- gaseous SnOI, name: iodooxotin: ωB97M-V//ωB97X-D3(BJ) O 2p character of the added electron's orbital in the geometry-optimised anion 60 %, I 5p character of the added electron's orbital in the geometry-optimised anion 19 %, Sn 5s character of the added electron's orbital in the geometry-optimised anion 11 %, Sn 5p character of the added electron's orbital in the geometry-optimised anion 6 %, rms radius of the added electron's orbital at the anion equilibrium geometry 2.1 Å
- gaseous GaMe(PH3), name: methyl(phosphine)gallium: B2GP-PLYP-D3(BJ)//ωB97X-D3(BJ) (remark: not checked against measurements) first vertical ionization energy 7.32 eV, adiabatic ionization potential 6.87 eV
- aqueous [Nb(C4H4O6)(OH)3(H2O)] complex, distorted octahedral, singlet, ligand bound by 1 alcohol O and 1 carboxyl O, protonated at alcohol O and carboxyl O; ligand, in any protonation state: L-tartrate: B3LYP-D4/C-PCM with no outer waters oxygen–hydrogen bond length for the most positive hydrogen 0.970 Å, zero-point vibrational energy 412.2 kJ/mol, Nb coordination number 6
- surface reaction CH(ads) + O(ads) → OH(ads) + C(ads) on Ir(111): optB88-vdW//rev-vdW-DF2 (remark: not checked against measurements) reaction energy relative to isolated adsorbed species, without coadsorbate interactions 0.75 eV
- the aqueous cleavage of the Ge-O bond of Ge(OH)3-OSiH3 (a cluster model of SiGe's oxide) by HO2⁻ (keeping its O-O bond), 3 further explicit waters, etchant at 1 mol/L, associative path: r²SCAN-D4/SMD//B3LYP-D4 (remark: this method missed its lab check) largest free energy barrier at 25 °C measured from the reactants or any preceding minimum 40.9 kJ/mol, log10 of the Eyring rate constant per bond (s⁻¹) at 25 °C and 1 M etchant 5.6
- H-covered silicon (001) surface with 2×1 periodicity, apart from the reaction site, containing one subsurface As atom just under the reaction site, reaction Cl* + H* → HCl(g) (recombinative desorption) at the two atoms of one dimer (Si-Cl and Si-H), A = 2.36 nm² per surface cell: r²SCAN+rVV10 (remark: its electronic state is in doubt) zero-point correction to ΔE_rxn, to the separated products -0.08 eV
- silanol-terminated SiO2(101) in the α-cristobalite structure, αOH = 4.9 OH/nm² (single silanols only), reaction O-SiMe2(NMe2)* + H2O + H2O → O-SiMe2(OH)* + HNMe2 + H2O (co-reactant's ligand exchange; following O-H* + SiMe2(NMe2)2 → O-SiMe2(NMe2)* + HNMe2; the grafted Si is bonded to one O of the surface), A = 1.63 nm² per surface cell: RPBE//r²SCAN+rVV10 (remark: r2SCAN+rVV10 missed its lab check on barriers) surface reaction barrier from the adsorbed reactant, E_act 0.93 eV, transition-state energy relative to the separated reactants 0.69 eV, ΔE‡_rev (adsorbed products) 1.61 eV, energetic span δE, max(Ej − Ei) with state j after state i, desorption included 0.93 eV
- CCHCHCHCHC adsorbed on the Rh(111) surface: RPBE//rev-vdW-DF2 (remark: the same calculation in rev-vdW-DF2 missed its lab check) energy of formation from CH4(g) and H2(g) 7.67 eV